Simulation summary

We ran rev-vdW-DF2 on H2 adsorbed on Al/Co-terminated CoAl(110) precovered with 3.3 I per nm² (0.91 nm² cell) (remark: an adsorbed state may be short-lived; only a state on top of the layer, and a chemisorbed one may have been missed; it may split as it lands) and found that its internal H-H bond length of the adsorbate is 0.75 Å.